Computed values

Si at the Σ9 (114)[1-10] symmetric tilt boundary in body-centred cubic W, dopant on W site, 1.17 dopant atoms/nm² by r2SCAN → shortest Si-W distance 2.55 Å, Bader charge of the Si solute -0.64 e, expansion normal to the boundary, relative to the clean one -0.07 Å